## La2AgAuO4 (P-1), uniaxially strained by -1% along [010]
PBEsol+D3(BJ) results
m_e*: 0.62 m₀

## Sc3RhGaAl2SnGe (Ima2)
PBEsol results
density of states within about 0.4 eV of the Fermi energy: 0.359 states/eV per atom
configurational energy (Pm ordering taken as zero): 2.320 meV/atom